Calculations on a substitutional Ga impurity at the Al site (Ga_Al) (next to 4 Al, 2 Nb, 4 Ni and 4 Ru) in NbRu2NiAl2 in Amm2 (12.5% Ga doping) with hybrid DFT (HSE06) yield a DOS within ~0.4 eV of EF of 0.417 states/eV per atom.